Formula & Symmetry & Case & Theory & Formation energy [eV/atom] & experiment \\
\hline
Fe4Pt & R-3m & - & r²SCAN & -0.17 & - \\
monoclinic Mg2Rb2S3 & #12 & - & r²SCAN & -1.55 & - \\
trigonal Ge3Se2Te & #156 & - & rev-vdW-DF2 & -0.20 & - \\
hexagonal GaHfPd2 & #194 & - & r²SCAN & -0.77 & - \\
B2 FeCo & Pm-3m & - & OFR2 & -0.11 & - \\
orthorhombic CoMgNi & #38 & - & r²SCAN & -0.07 & - \\
cubic CaPd7 & #225 & - & r²SCAN & -0.28 & - \\
orthorhombic CrO4Pt & #65 & - & r2SCAN+U & -1.41 & - \\
monoclinic LuO4W & #13 & - & r2SCAN+U & -2.95 & - \\
trigonal InSb2Se3 & #164 & - & vdW-DF-cx & -0.30 & - \\
SrAu2In2 & Pnma & - & GGA-PBEsol & -0.56 & - \\
triclinic As2I4 (diarsenic tetraiodide) & #2 & - & r2SCAN+rVV10 & -0.16 & - \\
rhombohedral As2Cu3Li2Na & #166 & - & r²SCAN & -0.42 & - \\
orthorhombic CaSeO4 (calcium selenate) & #62 & - & r²SCAN & -1.79 & CaSeO4 (phase not stated): formation enthalpy = -265.25 kcal/mol (298 K) \\
cubic GaLi2Pd & #216 & - & r2SCAN+rVV10 & -0.52 & - \\
alpha-lithium metaborate & - & - & r²SCAN & -2.55 & formation enthalpy = -1032.2 kJ/mol (298.15 K) \\
rhombohedral Pb2SnSrTe4 & #166 & - & HSEsol & -0.76 & - \\
rhombohedral F6MnNi & #148 & - & HSE & -2.46 & - \\
monoclinic Sn2SrZn & #11 & - & r²SCAN & -0.46 & - \\
tetragonal BCaNNi & #129 & - & r²SCAN & -0.98 & - \\
Ni2In-type magnesium germanide & - & - & r²SCAN & -0.14 & Mg2Ge (Fm-3m): formation enthalpy = -115 kJ/mol \\
monoclinic MgO6Y2Zr & #14 & - & r²SCAN & -3.62 & - \\
rhombohedral Na4O6 & #161 & NSP calculation & r²SCAN & -0.94 & - \\
CaSnSe2 & P4/mmm & - & r2SCAN+rVV10 & -1.38 & - \\
orthorhombic Al2SiTe & #33 & - & r²SCAN & -0.19 & - \\
LaCoSi3 & I4mm & - & r²SCAN & -0.62 & - \\
15R-zinc(II) sulfide & - & - & HSE06+D3 & -0.96 & ZnS (β, F-43m): formation enthalpy = -203 kJ/mol \\
orthorhombic MnNdSi2 & #63 & - & r²SCAN & -0.65 & - \\
Dion–Jacobson layered perovskite CsNb3O10Sr2 & - & - & HSE & -2.90 & - \\
orthorhombic Al5N3O3 & #25 & - & r²SCAN & -2.28 & - \\
tetragonal TiV3 & #129 & - & revTPSS & 0.04 & - \\
orthorhombic Bi3FeO6 & #36 & - & r²SCAN & -1.32 & - \\